CaPbTe2 in P4/mmm / r²SCAN / cell volume per atom: 34 Å^3/atom
Mn8Co in No. 139 / r2SCAN+rVV10 / cell volume per atom: 14 Å^3/atom